Computed values

| compound | symmetry | theory | remark | result |
|---|---|---|---|---|
| Zn$_2$Hg$_3$Te$_5$ | I-4m2, No. 119 | r2SCAN | doubtful: the gap is so narrow that the bands may be inverted | reciprocal of the direction-averaged inverse hole effective mass 0.060 m₀ |
| MgK$_2$Cl$_2$I$_2$ | I4/mmm, No. 139 | r2SCAN | - | reciprocal of the direction-averaged inverse hole effective mass 1.147 m₀ |
| Mg$_2$Cd$_3$SeTe$_4$ | I-4m2, No. 119 | PBEsol+U | - | reciprocal of the direction-averaged inverse hole effective mass 0.245 m₀ |
| Zn2AsBr | I-42d | TASK | - | reciprocal of the direction-averaged inverse hole effective mass 0.766 m₀ |
| Be2PN3 | Cmc21 | PBEsol | - | reciprocal of the direction-averaged inverse hole effective mass 0.968 m₀; VRH shear modulus G 182.1 GPa; Young's modulus (Voigt–Reuss–Hill average) 430.6 GPa; Hill-averaged Poisson ratio 0.182; longitudinal acoustic velocity (polycrystalline average) 12.04 km s⁻¹ |
| Rb$_3$I$_2$ClF$_6$ | C2/m, No. 12 | PBEsol | doubtful | reciprocal of the direction-averaged inverse hole effective mass 5.922 m₀ |
| H$_4$SnNI$_3$ | R3, No. 146 | PBEsol | - | reciprocal of the direction-averaged inverse hole effective mass 0.239 m₀; VRH shear modulus G 4.86 GPa; Young's modulus (Voigt–Reuss–Hill average) 13.08 GPa; C$_{11}$ 24.31 GPa; C$_{12}$ 14.44 GPa |
| TiSiO4 | P2/c | BEEF-vdW | - | reciprocal of the direction-averaged inverse hole effective mass 1.695 m₀ |
| SnCa$_2$Te$_3$ | P-3m1, No. 164 | optB88-vdW | - | reciprocal of the direction-averaged inverse hole effective mass 0.288 m₀ |
| ScAuO$_2$ | R-3m, No. 166 | HSE06 | doubtful | reciprocal of the direction-averaged inverse hole effective mass 0.392 m₀ |
| PbBaSe$_2$ | P6$_3$/mmc, No. 194 | r2SCAN | - | reciprocal of the direction-averaged inverse hole effective mass 0.577 m₀ |
| Al$_2$Zn$_2$O$_5$ | Ima2, No. 46 | r2SCAN | doubtful | reciprocal of the direction-averaged inverse hole effective mass 1.869 m₀ |
| Bi$_2$Sb$_2$S$_3$Se$_3$ | R3m, No. 160 | LDA | doubtful | reciprocal of the direction-averaged inverse hole effective mass 1.653 m₀ |
| CaO3 | Aea2 | LDA | - | reciprocal of the direction-averaged inverse hole effective mass 1.733 m₀; VRH shear modulus G 29.69 GPa; Young's modulus (Voigt–Reuss–Hill average) 80.33 GPa; Hill-averaged Poisson ratio 0.353; longitudinal acoustic velocity (polycrystalline average) 6.355 km s⁻¹ |
| KSiH$_3$ | P2$_1$/m, No. 11 | r2SCAN | - | reciprocal of the direction-averaged inverse hole effective mass 1.222 m₀; VRH shear modulus G 9.10 GPa; Young's modulus (Voigt–Reuss–Hill average) 22.19 GPa; Hill-averaged Poisson ratio 0.220; longitudinal acoustic velocity (polycrystalline average) 4.174 km s⁻¹ |
| ZrSrF$_6$ | Fm-3m, No. 225 | HSE06 | doubtful | reciprocal of the direction-averaged inverse hole effective mass 5.963 m₀ |
| MgSrRb$_2$Sb$_2$ | P-4m2, No. 115 | AK13 | doubtful | reciprocal of the direction-averaged inverse hole effective mass 3.808 m₀ |
| NaK$_2$SbO$_4$ | I-4, No. 82 | PBEsol | doubtful | reciprocal of the direction-averaged inverse hole effective mass 8.453 m₀ |
| PbCdSSe | P-6m2, No. 187 | LDA | - | reciprocal of the direction-averaged inverse hole effective mass 0.327 m₀; VRH shear modulus G 18.29 GPa; Young's modulus (Voigt–Reuss–Hill average) 50.52 GPa; C$_{11}$ 92.34 GPa; C$_{12}$ 55.83 GPa |
| LiTiPtIn | F-43m | r2SCAN | - | reciprocal of the direction-averaged inverse hole effective mass 0.965 m₀ |
| Sn$_4$Sr$_2$Sb$_3$As | Cm, No. 8 | r2SCAN | doubtful: the gap is so narrow that the bands may be inverted | reciprocal of the direction-averaged inverse hole effective mass 0.383 m₀ |
| Ag3TaSSe3 | R3m | r2SCAN | - | reciprocal of the direction-averaged inverse hole effective mass 0.696 m₀ |
| Ag$_2$MgSiS$_4$ | I-42m, No. 121 | vdW-DF3-opt1 | doubtful | reciprocal of the direction-averaged inverse hole effective mass 1.065 m₀ |
| Sn$_2$Ge$_4$Se$_2$Te$_3$S | Cm, No. 8 | HSE06 | - | reciprocal of the direction-averaged inverse hole effective mass 0.157 m₀ |